Simulation summary

Formula	Symmetry	Case	Functional	Result
HgMg2Te4Zn	Pmm2, no. 25	on the lattice of Cd2HgZnTe4	PET-OMAD-S (machine-learned potential)	min. optical phonon freq. at Γ (imag. as negative) 22.73 cm-1
Al2BaHg2Mg	P-3m1, no. 164	-	GGA-PBEsol	min. optical phonon freq. at Γ (imag. as negative) 40.80 cm-1
In2NiPd	Fm-3m, no. 225	-	HSE12s	min. optical phonon freq. at Γ (imag. as negative) 102.2 cm-1
HgS2Zn	P3m1, no. 156	-	PBEsol+U+D4	min. optical phonon freq. at Γ (imag. as negative) 19.41 cm-1
Ba2CaWO6	C2/m	+1% uniaxial strain along [001]	r²SCAN	min. optical phonon freq. at Γ (imag. as negative) 35.81 cm-1; average ε∞ 4.172; orientationally averaged refractive index in the long-wavelength limit 2.042
VPd2	Immm	-0.8% uniaxial strain along [001]	PET-MAD-S 1.6 (machine-learned potential)	min. optical phonon freq. at Γ (imag. as negative) 134.6 cm-1
CaO3Pd	P6322, no. 182	-	SG4	min. optical phonon freq. at Γ (imag. as negative) 102.2 cm-1; average ε∞ 5.422; orientationally averaged refractive index in the long-wavelength limit 2.329
GaP3Sb2	R3, no. 146	-	r²SCAN	min. optical phonon freq. at Γ (imag. as negative) -113.4 cm-1
AuGe	P63/mmc, no. 194	-	r²SCAN	min. optical phonon freq. at Γ (imag. as negative) 37.10 cm-1
HgRuZr2	P4/mmm, no. 123	-	HSE	min. optical phonon freq. at Γ (imag. as negative) 78.83 cm-1
AlRh2Zn	Fm-3m, no. 225	+1% uniaxial strain along [001]	LDA	min. optical phonon freq. at Γ (imag. as negative) 199.5 cm-1
AgBr6Fr2Lu	Fm-3m, no. 225	+1.5% uniaxial strain along [110], other dimensions held	GGA-PBEsol	min. optical phonon freq. at Γ (imag. as negative) 17.01 cm-1; average ε∞ 3.882; orientationally averaged refractive index in the long-wavelength limit 1.970